DFT results

| crystal | symmetry | functional | result |
|---|---|---|---|
| PtSc$_3$Zn$_2$ | P$\bar{3}$m1, No. 164 | DFT (r2SCAN) | superconducting pairing gap 0.15 meV; relative spread of the superconducting gap 45 %; London penetration depth λ$_L$ 60 nm; SC coherence length (ξ) 390 nm; Sommerfeld constant γ including the electron-phonon factor (1 + λ) 14 mJ/(K² mol of formula units); total DOS at the Fermi level (both spins) 0.64 per eV per atom |
| CZnZr$_3$ | Cmcm, No. 63 | DFT (r2SCAN) | superconducting pairing gap 0.13 meV; London penetration depth λ$_L$ 76 nm; SC coherence length (ξ) 350 nm; Sommerfeld constant γ including the electron-phonon factor (1 + λ) 11 mJ/(K² mol of formula units); total DOS at the Fermi level (both spins) 0.63 per eV per atom; plasma frequency 3.1 eV |
| NiScZn | Cmcm, No. 63 | DFT (r2SCAN) | superconducting pairing gap 0.020 meV; London penetration depth λ$_L$ 48 nm; SC coherence length (ξ) 3700 nm; Sommerfeld constant γ including the electron-phonon factor (1 + λ) 5.7 mJ/(K² mol of formula units); total DOS at the Fermi level (both spins) 0.59 per eV per atom; plasma frequency 4.8 eV |
| La$_{12}$Ni$_6$Si | Im$\bar{3}$, No. 204 | DFT (r2SCAN) | superconducting pairing gap 1.2 meV; relative spread of the superconducting gap 27 %; London penetration depth λ$_L$ 160 nm; SC coherence length (ξ) 14 nm; Sommerfeld constant γ including the electron-phonon factor (1 + λ) 110 mJ/(K² mol of formula units); total DOS at the Fermi level (both spins) 0.99 per eV per atom |
| Mg$_3$ZnZr$_{12}$ | P4/mmm, No. 123 | DFT (r2SCAN) | superconducting pairing gap 0.26 meV; relative spread of the superconducting gap 49 %; London penetration depth λ$_L$ 100 nm; SC coherence length (ξ) 120 nm; Sommerfeld constant γ including the electron-phonon factor (1 + λ) 49 mJ/(K² mol of formula units); total DOS at the Fermi level (both spins) 0.83 per eV per atom |
| Ba$_4$CaMg$_3$ | Pmmm, No. 47 | DFT (r2SCAN) | superconducting pairing gap 0.021 meV; London penetration depth λ$_L$ 90 nm; SC coherence length (ξ) 2600 nm; Sommerfeld constant γ including the electron-phonon factor (1 + λ) 24 mJ/(K² mol of formula units); total DOS at the Fermi level (both spins) 0.91 per eV per atom; plasma frequency 2.6 eV |
| Bi$_2$Ni | C2/m, No. 12 | PBEsol+SOC | superconducting pairing gap 0.096 meV; London penetration depth λ$_L$ 68 nm; SC coherence length (ξ) 700 nm; Sommerfeld constant γ including the electron-phonon factor (1 + λ) 5.1 mJ/(K² mol of formula units); total DOS at the Fermi level (both spins) 0.48 per eV per atom; plasma frequency 3.5 eV |
| cubic Laves phase CaPt$_2$ | - | PBEsol+SOC | superconducting pairing gap 0.10 meV; London penetration depth λ$_L$ 57 nm; SC coherence length (ξ) 540 nm; Sommerfeld constant γ including the electron-phonon factor (1 + λ) 8.3 mJ/(K² mol of formula units); total DOS at the Fermi level (both spins) 0.80 per eV per atom; plasma frequency 4.2 eV |
| B$_2$Mo$_5$P | I4/mcm, No. 140 | DFT (r2SCAN) | superconducting pairing gap 2.3 meV; relative spread of the superconducting gap 30 %; London penetration depth λ$_L$ 56 nm; SC coherence length (ξ) 20 nm; Sommerfeld constant γ including the electron-phonon factor (1 + λ) 23 mJ/(K² mol of formula units); total DOS at the Fermi level (both spins) 0.60 per eV per atom |
| NbPt$_2$ | Immm, No. 71 | DFT (r2SCAN) | superconducting pairing gap 0.071 meV; London penetration depth λ$_L$ 37 nm; SC coherence length (ξ) 1400 nm; Sommerfeld constant γ including the electron-phonon factor (1 + λ) 5.3 mJ/(K² mol of formula units); total DOS at the Fermi level (both spins) 0.53 per eV per atom; plasma frequency 6.4 eV |
| Hf$_2$N$_2$Zr | R$\bar{3}$m, No. 166 | PBEsol+SOC | superconducting pairing gap 0.020 meV; London penetration depth λ$_L$ 78 nm; SC coherence length (ξ) 3000 nm; Sommerfeld constant γ including the electron-phonon factor (1 + λ) 4.9 mJ/(K² mol of formula units); total DOS at the Fermi level (both spins) 0.31 per eV per atom; plasma frequency 2.9 eV |
| Ge$_2$PdRh | Pmc2$_1$, No. 26 | DFT (r2SCAN) | superconducting pairing gap 0.13 meV; relative spread of the superconducting gap 64 %; London penetration depth λ$_L$ 66 nm; SC coherence length (ξ) 530 nm; Sommerfeld constant γ including the electron-phonon factor (1 + λ) 5.0 mJ/(K² mol of formula units); total DOS at the Fermi level (both spins) 0.36 per eV per atom |